First-principles data

DFT-r2SCAN predicts that Ca3Pd2Sb3 in Cmcm has a volume of 25 Å3/atom.
DFT-r2SCAN predicts that Ti<sub>6</sub>Pt<sub>5</sub>Ga in C2/m has a total magnetic moment per atom of 0.0 μB per atom.